DFT results

Within SevenNet-0 (machine-learned potential), AgZnHgGaS2Se2 (Cm) is found to have a v_t (polycrystal) of 1.599 km s⁻¹ and a Debye temperature from elastic constants of 184.1 K.

Ga₃Al₂P₄Sb(11-20) surface (R3m, #160) (5.9 Å film) was studied in HISS, where its calculated E_gap equals 0.92 eV.

Within HSE06 hybrid DFT, TaSn₂(11-20) surface (P6₂22, #180) (6.2 Å film) is found to have an electronic density of states near the Fermi level (within about 0.2 eV) of 0.676 states/eV per atom.

Ga₃N₂P(100) surface (Imm2, #44) (10.2 Å film) was studied in HSE06 hybrid DFT, where its calculated direct gap E_g,dir equals 2.571 eV.

Within PET-OMAD-S (machine-learned potential), Sc₈GaB₁₈ (C2/m, #12) (close pair) is found to have a pair binding energy (negative = bound) of 0.065 eV.

AuAsTe (C2/m, #12) was studied in MACE-MPA-0 (machine-learned potential), where its cell volume per atom equals 25.5 Å3/atom.

A sheet of CuC₄N₂H₄Cl₂ (C2/m, #12) (3 layers) was studied in HSE06+D3, where its thickness d from the bottommost to the topmost atom equals 15.79 Å and its mean interlayer distance equals 5.932 Å.

PuOI (P4/nmm, #129) was studied in DFT-LDA, where its net magnetic moment μ equals 1.67 μB per atom.

Hf₂RhAu₃(110) surface (P4mm, #99) (7.4 Å film) was studied in r2SCAN+SOC (remark: doubtful: it includes the strain energy of another functional's geometry), where its E_surf equals 1.50 J m-2.

Mn incorporated on the vanadium sublattice (8-fold site) in V₅CAs₃ (P6₃/mcm, #193) (1 in 20) was studied in BEEF-vdW, where its electronic density of states near the Fermi level (within about 0.4 eV) equals 0.884 states/eV per atom, its spin polarisation near the Fermi level equals 0.88 %, its total spin magnetic moment of the cell equals 3.264 μ_B and its maximum local spin moment equals 2.703 μ_B.

O incorporated on the S sublattice in Pd₃In₂S₂ (R-3m, #166) (1 in 8) was studied in AM05, where its electronic density of states near the Fermi level (within about 0.4 eV) equals 0.445 states/eV per atom.

Within PBEsol+DMFT, Mo substituting for Pt in CoPt3 (Pm-3m) (1 in 24) is found to have a max. long-lived d moment (PM state) of 1.575 μ_B and a largest instantaneous d-electron local moment of 1.894 μ_B.